With HSE06 hybrid DFT, we obtain for a Zr atom occupying a Hf lattice site in Ga₉Hf₂Mg (space group P4/mmm) (1/8 substitution) a density of states within about 0.4 eV of the Fermi energy of 0.341 states/eV per atom.

Calculations on a Fe atom occupying a Cu lattice site (site 2 of 4) in Cu₃Pt₂ (space group P4/mmm) (16.7% Fe doping) with DFT (PBEsol) yield a density of states within about 0.4 eV of the Fermi energy of 0.648 states/eV per atom, a spin polarization around the Fermi energy of -6.63 %, a M_tot per cell of 3.591 Bohr magnetons and a highest spin moment of any atom of 2.987 Bohr magnetons.

Calculations on a (112̄0) surface slab of ZnMn₂C (~8 Å thick, indexed on the ordered crystal's axes, outermost Mn replaced by Fe) with DFT (PBEsol) yield a net spin moment of 0.84 μ_B/atom.

With PBEsol+SOC, we obtain for Sb substituting for Zn (site 1 of 2) in MgBeZn2Te4 (space group P3m1) (1 in 8) a M_tot per cell of 0.990 Bohr magnetons, a highest spin moment of any atom of 0.202 Bohr magnetons and a magnitude of the largest atomic orbital magnetic moment of 0.064 Bohr magnetons.

With HSE06 hybrid DFT, we obtain for the (010) surface of Ca2ScOsO6 (space group P21/c) (8.4 Å film) (remark: not the ground state) an average nearest-neighbor distance ⟨dNN⟩ of 1.995 Å, an extent of the slab's atomic coordinates along the surface normal of 7.450 Å and a shortest interatomic distance d_min of 1.835 Å.

Calculations on V substituting for Ru in RuB2 (space group Pmmn) (1 in 8) with rev-vdW-DF2 (remark: doubtful: it includes the strain energy of another functional's geometry) yield a ΔE_sub of -1.07 eV.

With r2SCAN meta-GGA, we obtain for CaZn2O3 (space group P3m1) a calculated largest gap near EF of 1.633 eV and a calculated HOMO-LUMO gap of 1.633 eV.

With HSE06 hybrid DFT, we obtain for a Cd atom occupying an In lattice site in Ga₂InN₃ (space group Pmn2₁) (1/4 substitution) (remark: doubtful: it includes the strain energy of another functional's geometry) a ΔE_sub of 2.76 eV.